DFT results

According to r2SCAN, Mn2CoInC (space group P4/mmm) has an average partial charge on manganese by Bader partitioning of 0.74 e, an average partial charge on cobalt by Bader partitioning of 0.18 e, an average partial charge on indium by Bader partitioning of -0.16 e and an average partial charge on carbon by Bader partitioning of -1.51 e.